First-principles data

| Compound | Symmetry | System | Method | Remark | Result | lab value |
|---|---|---|---|---|---|---|
| rock-salt barium monoxide | Fm-3m, No. 225 | - | r2SCAN+D4 | - | calculated band gap 2.3 eV | band gap = 4.2 eV (single crystal) |
| monoclinic Sb2Se2S | C2/m, No. 12 | - | r2SCAN+D3(BJ) | - | highest zone-centre vibration of the computed cell 225.7 cm⁻¹ | - |
| orthorhombic PtAu3 | Pmm2, No. 25 | - | r2SCAN | - | electron-phonon coupling constant λ 0.190; electrons' mean free path at 300 K 22.20 nm | - |
| trigonal ZrSn2S3Se3 | P3m1, No. 156 | - | r2SCAN+D3(BJ) | - | electron effective mass 0.48 electron masses | - |
| orthorhombic Hf4PdZn | Cmmm, No. 65 | - | HSE06 | - | formation energy -0.4 eV per atom | - |
| tetragonal LuY4 | I4/m, No. 87 | cell parameters taken from LaY4 | r2SCAN | - | resistivity from phonons at 300 K (in the basal plane) 84.33 μΩ cm; resistivity from phonons at 300 K (along c) 69.28 μΩ cm; electron-phonon coupling constant λ 0.762; electrons' mean free path at 300 K 1.740 nm | - |
| cubic Cu3AuIn8 | Pm-3m, No. 221 | - | r2SCAN | - | bulk modulus 70 GPa | - |
| trigonal BaRhSiO6 | P312, No. 149 | - | HSE12s | doubtful | calculated band gap 0.7 eV | - |
| orthorhombic BeZn4Se3Te2 | Imm2, No. 44 | uniaxially strained by -0.5% along [010] | r2SCAN | - | energy relative to the unstrained cell 0.156 meV/atom; uniaxial stress, positive in tension -0.422 GPa | - |
| B2CSe | I-42d | on the lattice of B2CS | LDA | - | calculated band gap 0.5 eV | - |
| cubic LiCdCl3 | Pm-3m, No. 221 | - | PBEsol | - | volume 27 Å³ per atom | - |
| orthorhombic HfZrAu2Al2 | Amm2, No. 38 | - | HSEsol | doubtful: the cell and its end members may not have kept one structure | energy of mixing from ZrAuAl and HfAuAl in the P-6m2 structure -24.79 meV/atom | - |
| monoclinic InAl2NAs2 | Cm, No. 8 | - | HISS | doubtful | calculated smallest direct gap 0.569 eV | - |
| cubic ZrNbAl4 | F-43m, No. 216 | - | PET-OMat-S (machine-learned potential) | without LO-TO splitting | highest zone-center phonon 505 cm⁻¹ | - |
| tetragonal W2SnP | P4mm, No. 99 | - | HSEsol | - | lowest optical phonon at the zone centre (negative if imaginary) 120.9 cm⁻¹ | - |
| Al4AsSb3 | I-42m | - | PET-OMAD-S (machine-learned potential) | - | bulk modulus 54 GPa | - |